DFT results

Within r²SCAN on HSE06 geometries, Al replacing Hf (AlHf) in hafnium(IV) oxide (space group No. 29) (charge 0, spin 1/2, about C1 symmetry, nucleus: O with 3 Hf at 2.02 to 2.10 Å, 2.8 Å from the atom with the most spin) (remark: a lower, rearranged state exists; the electron may be partly the host's own; in a test radical the isotropic part was over 25% off the all-electron value) is found to have a Fermi contact hyperfine coupling a_iso of ¹⁷O of -3.59 MHz and an electron–nuclear dipolar coupling constant T for ¹⁷O (A∥ = A_iso + 2T) of -3.39 MHz.
A H interstitial defect next to a H interstitial defect (Hᵢ–Hᵢ) in α-quartz silicon(IV) oxide (charge -1, spin 1/2, about C2 symmetry, nucleus: O with 2 Si at 1.58 to 1.69 Å, 2.61 Å from the atom with the most spin, mean of 2 alike) was studied in HSE (remark: this charge is never the stable one), where its Fermi contact hyperfine coupling a_iso of ¹⁷O equals -6.24 MHz, its electron–nuclear dipolar coupling constant T for ¹⁷O (A∥ = A_iso + 2T) equals -3.59 MHz, its oxygen-17 quadrupole coupling constant (QCC) equals -5.39 MHz, its electric field gradient asymmetry parameter equals 0.43, its spin density integrated over the atom's Voronoi cell equals 0.021 electrons and its integrated s spin density inside the atomic PAW sphere equals 0.001 electrons.
Within HSE, N replacing O next to F replacing O (NO–FO) in indium gallium zinc oxide (space group No. 10) (Ga and Zn ordered in rows, charge +1, spin 1/2, on the O site with 2 Ga and 2 Zn at a mean 2.03 Å and the O site with 3 In and 1 Zn at a mean 2.12 Å, about Cs symmetry, nucleus: O with 1 Ga at 1.96 Å and 3 In at 2.19 to 2.24 Å, 2.81 Å from the atom with the most spin, mean of 2 alike) is found to have a Fermi contact hyperfine coupling a_iso of ¹⁷O of -7.73 MHz, an electron–nuclear dipolar coupling constant T for ¹⁷O (A∥ = A_iso + 2T) of -4.58 MHz, an oxygen-17 quadrupole coupling constant (QCC) of -1.40 MHz, an electric field gradient asymmetry parameter of 0.25, a spin density integrated over the atom's Voronoi cell of 0.024 electrons and an integrated s spin density inside the atomic PAW sphere of 0.001 electrons.
Within PBEsol on HSE06 geometries, a missing Mg atom (VMg) in B1 magnesium monoxide (charge -1, spin 1/2, about C4v symmetry, nucleus: O with 5 Mg at 1.99 to 2.06 Å, 3.06 Å from the atom with the most spin, mean of 4 alike) (remark: HSE06, which gave the structure, may spread the hole too far) is found to have a Fermi contact hyperfine coupling a_iso of ¹⁷O of -1.89 MHz, an electron–nuclear dipolar coupling constant T for ¹⁷O (A∥ = A_iso + 2T) of -8.06 MHz, an oxygen-17 quadrupole coupling constant (QCC) of 0.96 MHz and a spin density integrated over the atom's Voronoi cell of 0.053 electrons.
Mg on Al's site next to a vacancy of O in α-Al2O3 (space group R-3c) (charge 0, spin 1/2, about C1 symmetry, nucleus: O with 4 Al at 1.85 to 2.00 Å, 1.96 Å from the atom with the most spin) was studied in PBEsol on HSE06 geometries, where its Fermi contact hyperfine coupling a_iso of ¹⁷O equals -34.5 MHz, its electron–nuclear dipolar coupling constant T for ¹⁷O (A∥ = A_iso + 2T) equals -5.44 MHz, its oxygen-17 quadrupole coupling constant (QCC) equals 2.65 MHz and its spin density integrated over the atom's Voronoi cell equals 0.038 electrons.
A H interstitial defect next to a F interstitial defect (Hᵢ–Fᵢ) in monoclinic zirconium(IV) oxide (space group No. 14) (charge +1, spin 1/2, about C1 symmetry, nucleus: O with 3 Zr at 2.07 to 2.18 Å and 1 O at 2.25 Å, 2.25 Å from the atom with the most spin) was studied in r²SCAN on HSE06 geometries (remark: in a test radical the isotropic part was over 25% off the all-electron value), where its Fermi contact hyperfine coupling a_iso of ¹⁷O equals -58.5 MHz and its electron–nuclear dipolar coupling constant T for ¹⁷O (A∥ = A_iso + 2T) equals -35.7 MHz.
A missing Zn atom next to F replacing O (VZn–FO) in B4 zinc monoxide (charge 0, spin 1/2, about C1 symmetry, nucleus: O with 4 Zn at 1.95 to 1.99 Å, 3.01 Å from the atom with the most spin) was studied in r²SCAN on HSE06 geometries (remark: in a test radical the isotropic part was over 25% off the all-electron value), where its Fermi contact hyperfine coupling a_iso of ¹⁷O equals -4.45 MHz and its electron–nuclear dipolar coupling constant T for ¹⁷O (A∥ = A_iso + 2T) equals -7.41 MHz.
A missing Si atom next to an O-on-N antisite defect (VSi–ON) in disilicon dinitride oxide (space group No. 36) (charge 0, spin 1/2, about C1 symmetry, nucleus: O with 2 Si at 1.62 to 1.64 Å, 2.73 Å from the atom with the most spin) was studied in DD-PBE0 on HSE06 geometries, where its Fermi contact hyperfine coupling a_iso of ¹⁷O equals -14.5 MHz, its electron–nuclear dipolar coupling constant T for ¹⁷O (A∥ = A_iso + 2T) equals -2.34 MHz, its oxygen-17 quadrupole coupling constant (QCC) equals -5.64 MHz and its spin density integrated over the atom's Voronoi cell equals 0.013 electrons.